With HSE06 hybrid DFT, we obtain for a V_O-V_Hf pair in o-HfO2 (Pca2_1, no. 29) (charge -1, spin 1/2, on the O site with 3 Hf at a mean 2.10 Å, about C1 symmetry, nucleus: Hf with 7 O at 2.03 to 2.25 Å, 2.08 Å from the atom with the most spin) (remark: this charge is never the stable one; the electron may be partly the host's own; the isotropic part lacks core polarization) a principal ¹⁷⁷Hf hyperfine value (smallest in size) of -21.3 MHz, a principal ¹⁷⁷Hf hyperfine value (middle in size) of -22.6 MHz and a principal ¹⁷⁷Hf hyperfine value (largest in size) of -23.3 MHz.
With HSE06 hybrid DFT, we obtain for a V_O-V_Hf pair in ordered Hf0.5Zr0.5O2 (Pc, no. 7) (polar orthorhombic phase, Hf and Zr in alternate (001) planes, charge -3, spin 1/2, on the O site with 2 Hf and 1 Zr at a mean 2.11 Å, about C1 symmetry, nucleus: Hf with 7 O at 2.04 to 2.24 Å, 3.4 Å from the atom with the most spin) (remark: hardly checked against measurements for such a metal; the isotropic part lacks core polarization) a principal ¹⁷⁷Hf hyperfine value (smallest in size) of 8.94 MHz, a principal ¹⁷⁷Hf hyperfine value (middle in size) of 9.36 MHz and a principal ¹⁷⁷Hf hyperfine value (largest in size) of 9.70 MHz.
Calculations on a Hf_Si center in beta-Si3N4 (charge -1, spin 1/2, about Cs symmetry, nucleus: Hf with 5 N at 2.00 to 2.72 Å, part of the defect and with the most spin) with HSE06 hybrid DFT (remark: hardly checked against measurements for such a metal; the orbital term is left out, and may be large; the isotropic part lacks core polarization) yield a principal ¹⁷⁷Hf hyperfine value (smallest in size) of 17.7 MHz, a principal ¹⁷⁷Hf hyperfine value (middle in size) of 20.4 MHz and a principal ¹⁷⁷Hf hyperfine value (largest in size) of 63.7 MHz.
With HSE06 hybrid DFT, we obtain for a N_O center in hafnon (HfSiO4) (charge 0, spin 1/2, about Cs symmetry, nucleus: Hf with 7 O at 2.10 to 2.29 Å and 1 N at 2.16 Å, 2.16 Å from the atom with the most spin) (remark: the isotropic part lacks core polarization) a principal ¹⁷⁷Hf hyperfine value (smallest in size) of -21.1 MHz, a principal ¹⁷⁷Hf hyperfine value (middle in size) of -22.9 MHz and a principal ¹⁷⁷Hf hyperfine value (largest in size) of -25.5 MHz.